{"compound": "Br4Cs2Mg", "space_group": "#139", "method": "r²SCAN+rVV10", "ΔE(VB1–VB2) [eV]": 0.00}
{"compound": "AuHK2", "space_group": "#63", "method": "r²SCAN+rVV10", "ΔE(VB1–VB2) [eV]": 1.49}
{"compound": "Cu2GaInTe4", "space_group": "#121", "method": "r²SCAN+rVV10", "ΔE(VB1–VB2) [eV]": 0.00}
{"compound": "strontium carbide-II", "space_group": "#15", "method": "r2SCAN", "ΔE(VB1–VB2) [eV]": 0.00}
{"compound": "Sr3PtGa10O20", "space_group": "C2/m", "method": "r2SCAN", "ΔE(VB1–VB2) [eV]": 0.19}
{"compound": "IK3O5", "space_group": "#129", "method": "r2SCAN", "ΔE(VB1–VB2) [eV]": 0.03}
{"compound": "N3NbTh", "space_group": "#63", "method": "r2SCAN", "ΔE(VB1–VB2) [eV]": 0.86}
{"compound": "Cl2I2K2Sr", "space_group": "#139", "method": "r²SCAN+rVV10", "ΔE(VB1–VB2) [eV]": 0.00}
{"compound": "Cu2HgO", "space_group": "#141", "method": "r2SCAN", "ΔE(VB1–VB2) [eV]": 0.00}
{"compound": "Al2Cl8Ge", "space_group": "#12", "method": "r²SCAN+rVV10", "ΔE(VB1–VB2) [eV]": 0.57}
{"compound": "Ca3BiP", "space_group": "C2/c", "method": "r²SCAN+rVV10", "ΔE(VB1–VB2) [eV]": 0.00}
{"compound": "Li4TlSbO6", "space_group": "C2/m", "method": "r2SCAN", "ΔE(VB1–VB2) [eV]": 0.33}
{"compound": "Br3InK", "space_group": "#147", "method": "r²SCAN+rVV10", "ΔE(VB1–VB2) [eV]": 0.03}
{"compound": "C6H12N2O3", "space_group": "#2", "method": "r²SCAN+rVV10", "ΔE(VB1–VB2) [eV]": 0.13}
{"compound": "AcF2O4Tc", "space_group": "#1", "method": "r2SCAN", "ΔE(VB1–VB2) [eV]": 0.07}
{"compound": "CoPSb", "space_group": "#14", "method": "r2SCAN", "ΔE(VB1–VB2) [eV]": 0.56}
{"compound": "Br2Cs4O", "space_group": "#139", "method": "r²SCAN+rVV10", "ΔE(VB1–VB2) [eV]": 0.00}
{"compound": "C16H14Cl2N2", "space_group": "#2", "method": "r²SCAN+rVV10", "ΔE(VB1–VB2) [eV]": 0.00}
{"compound": "AgF4NaZn", "space_group": "#74", "method": "r2SCAN", "ΔE(VB1–VB2) [eV]": 0.00}
{"compound": "Bi4Th3", "space_group": "#220", "method": "r²SCAN+rVV10", "ΔE(VB1–VB2) [eV]": 0.00}
{"compound": "C24H30N4O6P2", "space_group": "#2", "method": "r²SCAN+rVV10", "ΔE(VB1–VB2) [eV]": 0.00}
{"compound": "KTl3In2Br6", "space_group": "C2/m", "method": "r²SCAN+rVV10", "ΔE(VB1–VB2) [eV]": 0.27}
{"compound": "K8SnSb4", "space_group": "Fd-3m", "method": "r²SCAN+rVV10", "ΔE(VB1–VB2) [eV]": 0.00}
{"compound": "Sr-hardystonite (strontium zinc silicate)", "method": "r2SCAN", "ΔE(VB1–VB2) [eV]": 0.14}